Computed values

- Br₅HIZr₂ (#6): r2SCAN meta-GGA ratio of the largest to the intermediate plasma frequency (r2SCAN) 10.1